DFT results

SnF4(001) facet, top Sn atom (originally bonded to 6 F) carrying 1 HCOO (the surface has 1 F fewer), A = 1.65 nm² per surface cell by r²SCAN+rVV10 → Bader atomic charge of Sn 2.77 e, Σq_Bader over the ligands -0.54 e, Sn atom outward displacement 0.08 Å, d_min(Sn–surface) 2.06 Å, number of unbroken bonds between the Sn atom and the surface 4
2H-tungsten diselenide, tin on the selenium site by r²SCAN+rVV10 → tin Bader net charge at a total defect charge of +1 0.56 e, tin Bader net charge at a total defect charge of -1 0.26 e, tin Bader net charge at a total defect charge of -2 0.14 e